DFT results

Compound & System & Theory & Remark & Result \\
\hline
Si(100)-(2×1) with one NH$_{2}$ and one H coadsorbed on each dimer in a non-alternating arrangement along the row & F atom (bonded to Si of the surface; one of 2 alike) of reacted XeF2 (split into Xe (with no bond to the surface) and 2 × F (on Si)), coverage 0.85 per nm² & PBEsol ΔSCF on r²SCAN+rVV10 geometries & its lab check passed, but had no case like this; other products may be lower & binding energy E$_{b}$ of the fluorine 1s level with respect to the vacuum level of the surface without adsorbates (calibrated to one measured line) 689.81 eV \\
hydroxylated m-ZrO$_{2}$($\bar{1}$11) slab with 4.5 bridge-bonded OH per nm² of surface & F atom (bonded to N; one of 3 alike) of intact adsorbed NF3, coverage 0.75 per nm² & HSE06 ΔSCF on r²SCAN+rVV10 geometries & its lab check passed, but had no case like this; at best metastable, as a reacted form is lower; less sure, as electrons probably drifted into a level that the hole pulls down & binding energy E$_{b}$ of the fluorine 1s level with respect to the vacuum level of the surface without adsorbates (calibrated to one measured line) 693.56 eV \\
bare TiN(100) & F atom (bonded to C, and to Ti of the surface) of intact adsorbed CF3, coverage 0.86 per nm² & PBEsol ΔSCF on r²SCAN+rVV10 geometries & its lab check passed, but had no case like this & F 1s BE (vs. E$_{F}$, one-point calibration to experiment) 686.24 eV \\
clean p(2×2)-reconstructed Si$_{0.5}$Ge$_{0.5}$(100) surface with asymmetric dimers & F atom (in F5W; bonded to W; F-W 1.85 Å; one of 3 alike) of reacted WF6 (split into F5W (on Ge and Si) and F (on Si)), coverage 0.82 per nm² & HSE06 ΔSCF on r²SCAN+rVV10 geometries & its lab check passed, but had no case like this; one random arrangement of the alloy; other products may be lower; less sure, as electrons probably drifted into a level that the hole pulls down & binding energy E$_{b}$ of the fluorine 1s level with respect to the vacuum level of the surface without adsorbates (calibrated to one measured line) 690.02 eV \\
uncovered (0001) face of cobalt & F atom (in CF; bonded to C) of reacted CF2 (split into CF (on Co) and F (on Co)), coverage 1.19 per nm² & RPBE ΔSCF on r²SCAN+rVV10 geometries & its lab check passed, but had no case like this; other products may be lower & F 1s BE (vs. E$_{F}$, one-point calibration to experiment) 685.95 eV \\
distorted cubic TaN(100) without adsorbates & F atom (bonded to C; one of 3 alike) of intact adsorbed CF3COOH, coverage 0.65 per nm² & r²SCAN ΔSCF on r²SCAN+rVV10 geometries & its lab check passed, but had no case like this; the thin slab distorts; the surface is metastable, as it has a lower form; the slab is probably too thin, so it may be 0.4 eV off & F 1s BE (vs. E$_{F}$, one-point calibration to experiment) 688.14 eV \\
anatase TiO$_{2}$(001) hydroxylated to 4.7 terminal OH groups/nm² & F atom (bonded to Xe, and to Ti of the surface) of intact adsorbed XeF2, coverage 0.78 per nm² & HSE06 ΔSCF on r²SCAN+rVV10 geometries & its lab check passed, but had no case like this; the real surface's full reconstruction is left out; at best metastable, as a reacted form is lower; less sure, as electrons probably drifted into a level that the hole pulls down & binding energy E$_{b}$ of the fluorine 1s level with respect to the vacuum level of the surface without adsorbates (calibrated to one measured line) 690.68 eV \\
fluorinated w-ZnO(10$\bar{1}$0), 11.9 F nm⁻² & F atom (bonded to Zn of the surface) of reacted ClF3 (split into ClF2 (on O and Zn) and F (on Zn)), coverage 0.75 per nm² & HSE06 ΔSCF on r²SCAN+rVV10 geometries & its lab check passed, but had no case like this; the surface is metastable, as it has a lower form; other products may be lower & binding energy E$_{b}$ of the fluorine 1s level with respect to the vacuum level of the surface without adsorbates (calibrated to one measured line) 690.14 eV \\
uncovered (110) face of tantalum & F atom (bonded to 3 Ta of the surface) of reacted SiF4 (split into F3Si (on Ta) and F (on Ta)), coverage 0.81 per nm² & r²SCAN ΔSCF on r²SCAN+rVV10 geometries & its lab check passed, but had no case like this; other products may be lower & F 1s BE (vs. E$_{F}$, one-point calibration to experiment) 685.39 eV \\
bare Ge(100), with buckled dimers (p(2×2)) & F atom (bonded to C; one of 6 alike) of intact adsorbed hexafluoroacetylacetone (enol), coverage 0.78 per nm² & HSE06 ΔSCF on r²SCAN+rVV10 geometries & its lab check passed, but had no case like this & binding energy E$_{b}$ of the fluorine 1s level with respect to the vacuum level of the surface without adsorbates (calibrated to one measured line) 692.24 eV \\
amorphous HfO$_{2}$ on an amorphous InGa$_{3}$Zn$_{2}$O$_{8}$ substrate & added F atom (bonded to 2 Hf at 2.14 to 2.16 Å with an angle of 100°; 0.5 Å into the amorphous HfO2 from the interface) at an O vacancy with added 2 F (charge 0; 0.2 Å into the amorphous HfO2 from the interface) in a stack & r²SCAN ΔSCF on HSE06 geometries & atoms' shifts narrowly missed their lab check; one small model of the interface; includes a wider rearrangement of the stack; a lower structure may be missing & core-level F 1s binding energy (on a scale that puts the mean O 1s line of the amorphous HfO2 at 531 eV, calibrated to one measured line of each element) 686.37 eV \\
β-Si$_{3}$N$_{4}$(0001) surface with 6.0 OH and 6.0 NH groups per nm² & F atom (bonded to Mo; one of 5 alike) of intact adsorbed MoF6, coverage 0.67 per nm² & r²SCAN ΔSCF on r²SCAN+rVV10 geometries & its lab check passed, but had no case like this; the surface is metastable, as it has a lower form; a bond of the surface opens; less sure, as electrons probably drifted into a level that the hole pulls down & binding energy E$_{b}$ of the fluorine 1s level with respect to the vacuum level of the surface without adsorbates (calibrated to one measured line) 690.10 eV \\
α-cristobalite SiO2(101) with 4.9 F per nm² & surface F atom (bonded to Si, and to Zr of the adsorbate; 0.5 Å below the adsorbate-free surface's top heavy atom) beside intact adsorbed Zr(NMe2)4, coverage 0.61 per nm² & HSE06 ΔSCF on r²SCAN+rVV10 geometries & its lab check passed, but had no case like this; at best metastable, as a reacted form is lower & binding energy E$_{b}$ of the fluorine 1s level with respect to the vacuum level of the surface without adsorbates (calibrated to one measured line) 691.51 eV \\
amorphous Al2O3 with 7.2 F per nm² & F atom (bonded to C; F-C 1.30 Å; one of 4 alike) of intact adsorbed hexafluorobutadiene, coverage 0.90 per nm² & r²SCAN ΔSCF on r²SCAN+rVV10 geometries & its lab check passed, but had no case like this; one small patch, and a learned potential made the glass; the surface is metastable, as it has a lower form & binding energy E$_{b}$ of the fluorine 1s level with respect to the vacuum level of the surface without adsorbates (calibrated to one measured line) 694.85 eV \\
fluorinated monoclinic HfO$_{2}$(001) surface with 7.6 bridging F atoms per nm² & F atom (bonded to C; one of 2 alike) of intact adsorbed CHF3, coverage 0.95 per nm² & PBEsol ΔSCF on r²SCAN+rVV10 geometries & its lab check passed, but had no case like this; one of several forms of this termination; the surface is metastable, as it has a lower form & binding energy E$_{b}$ of the fluorine 1s level with respect to the vacuum level of the surface without adsorbates (calibrated to one measured line) 694.22 eV \\
SiO2 on the polar faces of 4H-SiC & added F atom (bonded to 2 Si at 1.69 to 1.84 Å with an angle of 167°; 1.0 Å into the amorphous SiO2 from the interface at the Si face (0001) of 4H-SiC) at an O vacancy with added F (charge +1; 0.9 Å into the amorphous SiO2 from the interface at the Si face (0001) of 4H-SiC) in a stack & PBEsol ΔSCF on HSE06 geometries & atoms' shifts narrowly missed their lab check; one small model of the interface & F 1s core-electron binding energy (CEBE) from the 4H-SiC VBM, with one-line calibration to experiment 687.92 eV \\